Calculated properties

Crystal & Symmetry & System & Method & Remark & Cross-section at the first peak of the O K edge by the Bethe-Salpeter equation [Mb] \\
\hline
Sr14Nb6O29 & P1 & element: O & the Bethe-Salpeter equation for an X-ray absorption spectrum (on r2SCAN's bands) & at one of O's 29 sites & 1.55 \\
rhombohedral YOF & - & - & the Bethe-Salpeter equation for an X-ray absorption spectrum (on r2SCAN's bands) & - & 1.95 \\
Ga₂MoO₆ & P4₂/mnm, tetragonal & - & the Bethe-Salpeter equation for an X-ray absorption spectrum (on r2SCAN's bands) & at one of O's 2 sites & 1.46 \\
NaInSi₂O₆ pyroxene & - & - & the Bethe-Salpeter equation for an X-ray absorption spectrum (on r2SCAN's bands) & at one of O's 3 sites & 1.34 \\
SrO3 & Aea2 & - & the Bethe-Salpeter equation for an X-ray absorption spectrum (on r2SCAN's bands) & at one of O's 2 sites & 5.50 \\
SrHfSiO₅ & C2/c, monoclinic & - & the Bethe-Salpeter equation for an X-ray absorption spectrum (on r2SCAN's bands) & at one of O's 3 sites & 1.89 \\
Ti₃Sn₇O₂₀ & Cmmm, orthorhombic & element: O, site: O1 & the Bethe-Salpeter equation for an X-ray absorption spectrum (on r2SCAN's bands) & at one of O's 6 sites & 1.61 \\
ZrGeO₄ & I4₁/a, tetragonal & - & the Bethe-Salpeter equation for an X-ray absorption spectrum (on r2SCAN's bands) & - & 1.49 \\
Sr₃Sc₄O₉ & R3, rhombohedral & - & the Bethe-Salpeter equation for an X-ray absorption spectrum (on r2SCAN's bands) & at one of O's 3 sites & 1.45 \\
kyawthuite (BiSbO4) & C2/c & - & the Bethe-Salpeter equation for an X-ray absorption spectrum (on r2SCAN's bands) & - & 2.17 \\
Ba₂HfO₄ & I4/mmm, tetragonal & - & the Bethe-Salpeter equation for an X-ray absorption spectrum (on r2SCAN's bands) & at one of O's 2 sites & 2.18 \\
Bi₆TeO₁₂ & R3̄, rhombohedral & - & the Bethe-Salpeter equation for an X-ray absorption spectrum (on r2SCAN's bands) & at one of O's 2 sites & 1.58 \\
stillwellite-type PrGeBO₅ & P3₁, trigonal & - & the Bethe-Salpeter equation for an X-ray absorption spectrum (on r2SCAN's bands) & at one of O's 5 sites & 0.84 \\
wolframite-type ScTaO₄ & P2/c, monoclinic & - & the Bethe-Salpeter equation for an X-ray absorption spectrum (on r2SCAN's bands) & at one of O's 2 sites & 1.82 \\
NOF & P2₁/m, monoclinic & - & the Bethe-Salpeter equation for an X-ray absorption spectrum (on r2SCAN's bands) & - & 4.82 \\
Sr₃InRhO₆ & R3̄c, rhombohedral & - & the Bethe-Salpeter equation for an X-ray absorption spectrum (on r2SCAN's bands) & - & 1.71 \\